DFT results

Crystal & Case & Method & Remark & Isotropic ³¹P hyperfine coupling a [MHz] & Axial ³¹P hyperfine coupling b (A∥ = a + 2b) [MHz] \\
\hline
GaP (gallium monophosphide) & Cr atom occupying a Ga lattice site (CrGa), charge 0, spin 3/2, about C3v symmetry, nucleus: P with 4 Ga at 2.36 to 2.37 Å, 5.93 Å from the atom with the most spin, mean of 6 alike & DD-PBE0 on HSE06 geometries & the isotropic part lacks core polarization & -1.24 & -1.35 \\